First-principles data

Rh4MnCr3 (I4/mmm); r2SCAN + spin-orbit coupling; magneto-crystalline anisotropy energy density K_MCA -1.83 MJ/m³; magnetic anisotropy energy (MAE) -0.31 meV per magnetic atom
CrMn2Tl2S6 (C2/m); r2SCAN + spin-orbit coupling; magneto-crystalline anisotropy energy density K_MCA 0.24 MJ/m³; magnetic anisotropy energy (MAE) 0.12 meV per magnetic atom; magnetocrystalline anisotropy field μ₀H_A 1.2 T; magnetic hardness parameter 1.13; upper bound on (BH)_max 47 kJ/m³
TiNbV (P4/nmm); r2SCAN + spin-orbit coupling; magneto-crystalline anisotropy energy density K_MCA -0.090 MJ/m³; magnetic anisotropy energy (MAE) -0.028 meV per magnetic atom
Ga3Ni12Mo (P4/mmm); r2SCAN + spin-orbit coupling; magneto-crystalline anisotropy energy density K_MCA -0.042 MJ/m³; magnetic anisotropy energy (MAE) -0.0095 meV per magnetic atom
V3S2 (I4/mmm); r2SCAN + spin-orbit coupling; magneto-crystalline anisotropy energy density K_MCA 0.050 MJ/m³; magnetic anisotropy energy (MAE) 0.0077 meV per magnetic atom
LiMnVF6 (P42nm); r2SCAN + spin-orbit coupling; magneto-crystalline anisotropy energy density K_MCA 0.11 MJ/m³; magnetic anisotropy energy (MAE) 0.036 meV per magnetic atom
Rh3Fe4 (I4/mmm); r2SCAN + spin-orbit coupling; magneto-crystalline anisotropy energy density K_MCA -0.50 MJ/m³; magnetic anisotropy energy (MAE) -0.071 meV per magnetic atom
NbCo6Al5 (Cmmm); r2SCAN + spin-orbit coupling; magneto-crystalline anisotropy energy density K_MCA 0.022 MJ/m³; magnetic anisotropy energy (MAE) 0.0033 meV per magnetic atom
Sn2Fe (C2/m); r2SCAN + spin-orbit coupling; magneto-crystalline anisotropy energy density K_MCA 0.64 MJ/m³; magnetic anisotropy energy (MAE) 0.26 meV per magnetic atom; magnetocrystalline anisotropy field μ₀H_A 3.8 T; magnetic hardness parameter 2.11; upper bound on (BH)_max 36 kJ/m³
SnTi4Se8 (R-3m); r2SCAN + spin-orbit coupling; magneto-crystalline anisotropy energy density K_MCA -0.087 MJ/m³; magnetic anisotropy energy (MAE) -0.043 meV per magnetic atom
FeWO4Cl (P4/nmm); r2SCAN + spin-orbit coupling; magneto-crystalline anisotropy energy density K_MCA -1.04 MJ/m³
HfCr2CP (Cmcm); r2SCAN + spin-orbit coupling; magneto-crystalline anisotropy energy density K_MCA 0.069 MJ/m³; magnetic anisotropy energy (MAE) 0.013 meV per magnetic atom
Nb2CoRh5 (Amm2); r2SCAN + spin-orbit coupling; magneto-crystalline anisotropy energy density K_MCA 0.019 MJ/m³; magnetic anisotropy energy (MAE) 0.014 meV per magnetic atom
AlFe3Sc2 (P6_3/mmc); r2SCAN + spin-orbit coupling; magneto-crystalline anisotropy energy density K_MCA 0.44 MJ/m³; magnetic anisotropy energy (MAE) 0.083 meV per magnetic atom
Al3Fe8Nb (P3m1); r2SCAN + spin-orbit coupling; magneto-crystalline anisotropy energy density K_MCA 0.0023 MJ/m³; magnetic anisotropy energy (MAE) 0.0003 meV per magnetic atom
Cr3InMn2Se8 (R-3m); r2SCAN + spin-orbit coupling; magneto-crystalline anisotropy energy density K_MCA 0.0024 MJ/m³; magnetic anisotropy energy (MAE) 0.0009 meV per magnetic atom
VCaNa2Cl6 (R3); r2SCAN + spin-orbit coupling; magneto-crystalline anisotropy energy density K_MCA -0.0010 MJ/m³; magnetic anisotropy energy (MAE) -0.0015 meV per magnetic atom
Co7Mg4As6 (Im-3m); r2SCAN + spin-orbit coupling; magneto-crystalline anisotropy energy density K_MCA -0.044 MJ/m³; magnetic anisotropy energy (MAE) -0.011 meV per magnetic atom
Gd2SiBr2 (P-3m1); r2SCAN + spin-orbit coupling; magneto-crystalline anisotropy energy density K_MCA 0.036 MJ/m³; magnetic anisotropy energy (MAE) 0.016 meV per magnetic atom
Zn2AgFe (P4/mmm); r2SCAN + spin-orbit coupling; magneto-crystalline anisotropy energy density K_MCA -0.078 MJ/m³; magnetic anisotropy energy (MAE) -0.027 meV per magnetic atom
VCaSi2O6 (C2/c); r2SCAN + spin-orbit coupling; magneto-crystalline anisotropy energy density K_MCA 0.016 MJ/m³
Ti2MnTe6 (P-3m1); r2SCAN + spin-orbit coupling; magneto-crystalline anisotropy energy density K_MCA 1.74 MJ/m³; magnetic anisotropy energy (MAE) 2.7 meV per magnetic atom
Ir2VTi3 (P-3m1); r2SCAN + spin-orbit coupling; magneto-crystalline anisotropy energy density K_MCA 0.48 MJ/m³; magnetic anisotropy energy (MAE) 0.26 meV per magnetic atom
V6Cr5Ir (Immm); r2SCAN + spin-orbit coupling; magneto-crystalline anisotropy energy density K_MCA 0.033 MJ/m³; magnetic anisotropy energy (MAE) 0.0029 meV per magnetic atom